Computed values

compound	symmetry	system	method	volume [Å³ per atom]
ZrCo2P2	P-3m1	+3% uniaxial strain along [11-20]	DFT-PBEsol	13.8
La<sub>3</sub>SeS<sub>2</sub>	P-3m1	-	GAM	27.8